First-principles data

Ta contact on AlP(110) | r²SCAN | interface energy 0.736 J/m²